Computed values

DFT-PBEsol predicts that CsK2AsO4 (I-42m) (at 5 GPa) has a static k value of 8.7.
DFT-PBEsol gives BeTe2Zn (R3m) (remark: doubtful: it relaxed to a cell whose proportions differ from the given one's by over 8%) a static k value of 10.0.